According to HSE06, a complex of substitutional magnesium on the silicon site and substitutional vanadium on the silicon site in 4H-silicon carbide (P6$_3$mc, hexagonal) (4H polytype, charge 0, spin 1/2, on the hexagonal site of Si and the quasi-cubic site of Si, about C1 symmetry, nucleus: C with 3 Si at 1.85 to 1.86 Å and 1 Mg at 2.16 Å, with the most spin) has a carbon-13 contact hyperfine coupling of 41.5 MHz, a ¹³C anisotropic hyperfine parameter b (A∥ = a + 2b) of 45.0 MHz, a spin-up minus spin-down electron count in the atom's Voronoi cell of 0.471 electrons, a s-orbital spin population in the atom's PAW sphere of 0.014 electrons and a p contribution to the site's PAW-sphere spin magnetisation of 0.253 electrons.